capture of a free electron by vapor-phase WCl5(AsH3) with dissociation to WCl5⁻ + AsH3 by PBE0-D3(BJ)//ωB97X-D3(BJ) (remark: not checked against measurements) -> Eth (thermochemical, 0 K) -2.73 eV